r²SCAN+rVV10 run on free-standing (-111) slab of monoclinic (P21/c) Hf0.5Zr0.5O2 with 6 cation layers, alternating Hf and Zr planes, 2 H2O adsorbed per 44 Å² cell on each surface (remark: not checked against measurements; sensitive to the arrangement of H) finished: mean bond length in cation plane 1 from the higher-E_vac surface = 2.138 Å, mean bond length in cation plane 2 from the higher-E_vac surface = 2.133 Å, mean bond length in cation plane 3 from the higher-E_vac surface = 2.133 Å, mean bond length in cation plane 4 from the higher-E_vac surface = 2.133 Å, mean bond length in cation plane 5 from the higher-E_vac surface = 2.134 Å, mean bond length in cation plane 6 from the higher-E_vac surface = 2.136 Å